Simulation summary

formula  space group  theory  result
Na3La2(BO3)3  Amm2  DFT-r2SCAN  heat of formation -2.87 eV per atom
K4CrAgAs3  P21/m  DFT-r2SCAN  density 3.23 g/cc; cohesive energy E_c 2.51 eV per atom
CeRu6B5  #174  DFT-r2SCAN  heat of formation -0.28 eV per atom
LiScSe2  #12  r2SCAN+D4  average volume per atom 20.2 Å³/atom